Calculated properties

An O atom (bonded to 2 Ga and 1 Zn; 3.74 Å from the defect) at interstitial H (charge +1; as a hydroxyl; nearest metals Zn at 2.3 Å, Ga at 2.4 Å, Zn at 2.8 Å, In at 3.0 Å and Ga at 3.1 Å) in amorphous-phase InGaZnO4 was studied in r2SCAN (remark: such values missed their lab check; a learned potential made the glass; the structure isn't a minimum in HSE06; includes a lasting rearrangement of the glass), where its ¹⁷O quadrupole coupling C_Q (eQV_zz/h) equals 4.58 MHz and its quadrupolar asymmetry parameter ηQ equals 0.40. Within LAK on r²SCAN geometries, an O atom (bonded to 1 In and 2 Ga at 1.81 to 2.21 Å) in amorphous In-Ga-O with In:Ga = 1:2 (defect-free, melt-quenched sample 2) (remark: such values missed their lab check; a learned potential made the glass; the sign means little, as η is near 1) is found to have a ¹⁷O quadrupole coupling C_Q (eQV_zz/h) of -4.37 MHz.